{"formula": "aqueous reaction HF + H16GeO2Si9 (SMILES [OH][Ge]1([OH])[SiH]2[SiH2][SiH]3[SiH2][SiH]([SiH2]2)[SiH2][SiH]1[SiH2]3) → H17FGeO2Si9 (SMILES [OH][Ge]([OH])([F])[SiH]1[SiH2][SiH]2[SiH2][SiH2][SiH2][SiH]([SiH2]2)[SiH2]1)", "case": "1 mol dm⁻³ in pure water, undissociated forms, no explicit solvent", "xc": "PBE0-D3(BJ)/SMD//B3LYP-D4", "remark": "checked against only a few measurements; the continuum hydrates HF too weakly", "Gibbs energy of reaction at 25 °C [kJ/mol]": -14.4}
{"formula": "solution-phase reaction NH2OH + Ge(OH)3(SiH3) → Ge(OH)3(ONH2) + SiH4 (solvent: water)", "case": "1 mol dm⁻³ in pure water, undissociated forms, no explicit solvent", "xc": "ωB97M-V/SMD//B3LYP-D4", "remark": "checked against only a few measurements", "Gibbs energy of reaction at 25 °C [kJ/mol]": -17.9, "electronic energy of reaction [kJ/mol]": -11.9}
{"formula": "solution-phase reaction SiF3(SiF3) + H2O2 → SiF3(OSiF3) + H2O (solvent: water)", "case": "1 mol dm⁻³ in pure water, undissociated forms, no explicit solvent", "xc": "r²SCAN-D4/SMD//B3LYP-D4", "remark": "checked against only a few measurements", "Gibbs energy of reaction at 25 °C [kJ/mol]": -578.5}
{"formula": "solution-phase reaction NH2OH + SiH2(OH)(SbH2) → SiH2(OH)(ONH2) + SbH3 (solvent: water)", "case": "1 mol dm⁻³ in pure water, undissociated forms, no explicit solvent", "xc": "r²SCAN-D4/SMD//B3LYP-D4", "remark": "checked against only a few measurements", "Gibbs energy of reaction at 25 °C [kJ/mol]": -70.4}
{"formula": "solution-phase reaction HOCl + Ge(GeH3)4 → HCl + Ge(GeH3)3(OGeH3) (solvent: water)", "case": "1 mol dm⁻³ in pure water, undissociated forms, no explicit solvent", "xc": "ωB97M-V/SMD//B3LYP-D4", "remark": "checked against only a few measurements", "Gibbs energy of reaction at 25 °C [kJ/mol]": -244.1, "electronic energy of reaction [kJ/mol]": -245.5}
{"formula": "the aqueous reaction H2O + Si(OH)3(CF3) → CHF3 + Si(OH)4", "case": "undissociated molecules at 1 mol/L in pure water, no explicit solvent", "xc": "DLPNO-CCSD(T)/CBS//B3LYP-D4 plus ωB97M-V/SMD solvation", "remark": "checked against only a few measurements", "Gibbs energy of reaction at 25 °C [kJ/mol]": -138.6}
{"formula": "HF(aq) + Al(OH)2(NHAlCl2(H2O))(H2O)(aq) → Al(OH)2(NH2)(H2O)(aq) + AlFCl2(H2O)(aq)", "case": "1 mol dm⁻³ in pure water, undissociated forms, no explicit solvent", "xc": "ωB97M-V/C-PCM//B3LYP-D4", "remark": "checked against only a few measurements", "Gibbs energy of reaction at 25 °C [kJ/mol]": -68.4}
{"formula": "aqueous reaction H2O2 + H16Ge10O2 (SMILES [OH][Ge]1([OH])[GeH]2[GeH2][GeH]3[GeH2][GeH]([GeH2]2)[GeH2][GeH]1[GeH2]3) → H2O + H16Ge10O3 (SMILES [OH][Ge]1([OH])[O][GeH]2[GeH2][GeH]3[GeH2][GeH]([GeH2]2)[GeH2][GeH]1[GeH2]3)", "case": "1 mol dm⁻³ in pure water, undissociated forms, no explicit solvent", "xc": "ωB97M-V/SMD//B3LYP-D4", "remark": "checked against only a few measurements", "Gibbs energy of reaction at 25 °C [kJ/mol]": -360.9, "electronic energy of reaction [kJ/mol]": -377.6}
{"formula": "HCl(aq) + Ga(OH)2(NHGaF2(H2O))(H2O)(aq) → Ga(OH)2(NH2)(H2O)(aq) + GaF2Cl(H2O)(aq)", "case": "1 mol dm⁻³ in pure water, undissociated forms, no explicit solvent", "xc": "LC-ωPBE-D3(BJ)/SMD//B3LYP-D4", "remark": "checked against only a few measurements", "Gibbs energy of reaction at 25 °C [kJ/mol]": -57.0}
{"formula": "the aqueous reaction H3PO4 + Hf(OH)(OSiH3)3 → P(O)(OH)2(OHf(OH)(OSiH3)2) + SiH3(OH)", "case": "undissociated molecules at 1 mol/L in pure water, no explicit solvent", "xc": "ωB97M-V/SMD//B3LYP-D4", "remark": "checked against only a few measurements", "Gibbs energy of reaction at 25 °C [kJ/mol]": -4.2, "electronic energy of reaction [kJ/mol]": -14.5}
{"formula": "the aqueous reaction HOCl + GeH(OH)(SiH3)2 → HCl + GeH(OH)(SiH3)(OSiH3)", "case": "undissociated molecules at 1 mol/L in pure water, no explicit solvent", "xc": "ωB97M-V/C-PCM//B3LYP-D4", "remark": "checked against only a few measurements", "Gibbs energy of reaction at 25 °C [kJ/mol]": -364.5}
{"formula": "aqueous reaction S(O)2(OH)(OOH) + H16Si10 (SMILES [SiH2]1[SiH]2[SiH2][SiH]3[SiH2][SiH]1[SiH2][SiH]([SiH2]2)[SiH2]3) → H2SO4 + H16OSi10 (SMILES O[SiH]1[SiH]2[SiH2][SiH]3[SiH2][SiH]([SiH2]2)[SiH2][SiH]1[SiH2]3)", "case": "1 mol dm⁻³ in pure water, undissociated forms, no explicit solvent", "xc": "DLPNO-CCSD(T)/CBS//B3LYP-D4 plus ωB97M-V/SMD solvation", "remark": "checked against only a few measurements", "Gibbs energy of reaction at 25 °C [kJ/mol]": -431.3}